First-principles data

Within PET-OMat-S (machine-learned potential), Al₄TeS₅ (Imm2) is found to have a formation energy of -1.0 eV atom⁻¹.
Cd₃HgS₄ (Amm2) was studied in MS2, where its formation energy equals -0.5 eV atom⁻¹.
Within DFT-LDA, L12 NbRu3 (Pm-3m) (remark: doubtful: it includes the strain energy of another functional's geometry) is found to have a formation energy of -0.1 eV atom⁻¹.
Zr3Ti5N8 (R-3m) was studied in r2SCAN-L (remark: doubtful: it includes the strain energy of another functional's geometry), where its formation energy equals -1.8 eV atom⁻¹.